Simulation summary

## orthorhombic cadmium stannate, Cu-for-Cd substitution (Cu_Cd), 1 in 8
r²SCAN results
total spin magnetic moment of the cell: 1 Bohr magnetons
largest on-site spin moment: 0.632 Bohr magnetons